Computed values

Task: estimate the r2SCAN+rVV10 result for triclinic C$_4$H$_{24}$Cl$_2$N$_8$NiO$_8$Se$_4$ in P-1, no. 2.
Answer: conduction-band effective mass 1.76 m_e